Computed values

We ran PBEsol on zb-GaN:Si with Si on 6.25% of cation sites and compensating cation vacancies on 2.08% (stress-free, one quasi-random Ga44Si3N48 cell) (remark: not checked against measurements) and found that its unit-cell edge length a is 4.476 Å.

We ran r2SCAN on r2SCAN+rVV10 geometries on one N2 molecule in hydrogenated amorphous SiC with 42 atomic percent hydrogen (simulated as Si$_{40}$C$_{44}$H$_{60}$) (at one cell's lowest site, centred 2.3 Å from the nearest atom of the undisturbed glass, closest contact N to H 2.43 Å) (remark: not checked against measurements; the glass is a bond-switching model) and found that its energy of solution from the gas phase (negative if energetically favourable) is 0.27 eV.

We ran ωB97M-V//ωB97X-D3(BJ) on gaseous TeBr⁻ (anion of: tellurium monobromide) and found that its lowest-energy spin multiplicity is 1.

When lone tungsten atom on a free-standing one-layer 1T-PtSe$_2$ membrane with one missing Se atom in the top face is calculated with rev-vdW-DF2 on r2SCAN+rVV10 geometries (remark: the same calculation in r2SCAN+rVV10 missed its lab check; a lower state that displaces an atom of the sheet isn't counted), the binding energy at the most stable site, relative to the free atom (positive = bound) is 6.23 eV.